According to DFT-r2SCAN, Be on Al's site next to Ti on Al's site in wurtzite AlN in P63mc (charge +1, Cs symmetry) has a mean Be–N distance (defect Be to 2 N neighbours) of 1.703 angstrom and a net μ_spin of 1 μB.